r2SCAN+SOC run on Ba2Pd4GaSb3 [P-4m2], neutral Sb vacancy (4-fold site), 30-atom cell finished: near-Fermi-level density of states (DOS, window half-width ≈ 0.4 eV) = 0.563 states/eV per atom
TM run on Pt2Cu3Zn3 [Pmmm], neutral Cu-on-Pt antisite, 32-atom cell, from the pure elements (remark: doubtful: it includes the strain energy of another functional's geometry) finished: energy of formation = 1.22 eV
HISS run on Co1 La1 P2 Pd1, (110)-oriented film, t_film ≈ 8 Å, surface ∥ parent {100}_tet, Ru replacing the outermost Co finished: near-Fermi-level density of states (DOS, window half-width ≈ 0.2 eV) = 0.457 states/eV per atom
PBEsol run on tetragonal Ba1 Fe1 Mn1 P2 [#119] finished: lowest q = 0 optical phonon frequency ν_opt (minus sign if imaginary) = 105.1 cm⁻¹